Calculated properties

Task: estimate the r2SCAN result for the tetragonal (P42/nmc) phase of HfO2 doped with Sc on 6.25% of cation sites, with 1.56% of the O sites vacant for charge compensation (on a (111) polar-phase template at +2% epitaxial strain, in its own energetically favored orientation, one Hf30Sc2O63 quasirandom configuration) (remark: the same calculation in r2SCAN+rVV10 missed its lab check; the tetragonal cell is distorted, and is tetragonal only on average).
Answer: energy relative to the polar Pca21 film 25.5 meV per formula unit

Task: estimate the HSE06 on r²SCAN+rVV10 geometries result for the P21/c monoclinic phase of Hf0.5Zr0.5O2 with Zn dopants at 3.12% of cation sites and charge-neutralizing O vacancies at 1.56% of sites (on a (001) polar-phase template at -2% epitaxial strain, in its own energetically favored orientation, one Zr16Hf15ZnO63 quasirandom configuration) (remark: not checked against measurements).
Answer: energy relative to the polar Pca21 film -50.3 meV per formula unit

Task: estimate the LDA result for polar orthorhombic (Pca21) HfO2 with La on 6.25% of the cation sites and compensating vacancies on 1.56% of the O sites (on a (111) polar-phase template at -3% epitaxial strain, in its own energetically favored orientation, one Hf30La2O63 quasirandom configuration) (remark: not checked against measurements).
Answer: energy relative to the polar Pca21 film -1.4 meV per formula unit

Task: estimate the r²SCAN+rVV10 result for Sn:HfO2 in the non-polar Pbcn phase, 6.25% Sn on cation sites (on a (111) polar-phase template at +2% epitaxial strain, in its own energetically favored orientation, one Hf30Sn2O64 quasirandom configuration) (remark: not checked against measurements).
Answer: energy relative to the polar Pca21 film 34.8 meV per formula unit

Q: What does LDA give for the tetragonal (P42/nmc) phase of ZrO2 doped with Ga on 6.25% of cation sites, with 1.56% of the O sites vacant for charge compensation (on a (111) polar-phase template at +2% epitaxial strain, in its own energetically favored orientation, one Zr30Ga2O63 quasirandom configuration) (remark: the same calculation in r2SCAN+rVV10 missed its lab check; the tetragonal cell is distorted, and is tetragonal only on average)?
A: The energy relative to the polar Pca21 film is -8.7 meV per formula unit.

Task: estimate the LDA result for tetragonal (P42/nmc) Hf0.5Zr0.5O2 with Y on 12.5% of the cation sites and compensating vacancies on 3.12% of the O sites (clamped to the polar phase's (111) plane at -2% biaxial strain, in its own lowest orientation, one quasi-random Hf14Zr14Y4O62 cell) (remark: the same calculation in r2SCAN+rVV10 missed its lab check).
Answer: energy relative to the polar Pca21 film -41.9 meV per formula unit

Task: estimate the PBEsol result for tetragonal (P42/nmc) Hf0.5Zr0.5O2 with Ti on 12.5% of the cation sites (clamped to the polar phase's (111) plane at 0% biaxial strain, in its own lowest orientation, one quasi-random Hf14Zr14Ti4O64 cell) (remark: the same calculation in r2SCAN+rVV10 missed its lab check; the tetragonal cell is distorted, and is tetragonal only on average).
Answer: energy relative to the polar Pca21 film 25.0 meV per formula unit

Q: What does PBEsol give for P42/nmc-phase ZrO2 (tetragonal) (epitaxially strained to the (101) plane of the polar phase at 0% biaxial strain, in its own lowest-energy orientation) (remark: the same calculation in r2SCAN+rVV10 missed its lab check)?
A: The energy relative to the polar Pca21 film is 27.2 meV per formula unit.